DFT results

Y2ZnIn [Fm-3m], neutral H interstitial, 32-atom cell, from the pure elements; PBEsol; defect formation energy: -0.2 eV
Hf2Ti2Al3 [Cmmm], neutral Al-on-Ti antisite, 28-atom cell, from the pure elements; PBEsol; defect formation energy: 0.7 eV
tetragonal AgCu2I4 [I-4, #82], Va_Ag^0, relative to the pure elements, supercell of 35 atoms; PBEsol; defect formation energy: 0.7 eV
Al2Se3 [I41md], neutral Se vacancy (2-fold site), 30-atom cell, Al-rich; HSE06 (remark: doubtful: it includes the strain energy of another functional's geometry); defect formation energy: 1.8 eV
rhombohedral Ti8CN4 [R-3m, #166], Ar_i^0, relative to the pure elements, supercell of 26 atoms; HSE06 (remark: doubtful: it includes the strain energy of another functional's geometry); defect formation energy: 8.0 eV
monoclinic Ga2AlN3 [Pm, #6], Va_N^0 (site 4 of 6), relative to the pure elements, supercell of 48 atoms; r²SCAN; defect formation energy: 5.7 eV
Mg4CdZnSe6 [P2/m], neutral Se vacancy (site 4 of 4), 24-atom cell, from the pure elements; r²SCAN+SOC (remark: doubtful: it includes the strain energy of another functional's geometry); defect formation energy: 4.2 eV
MgBeZn2Te4 [P3m1], neutral Be-on-Zn antisite (site 1 of 2), 32-atom cell, from the pure elements; r²SCAN; defect formation energy: 0.3 eV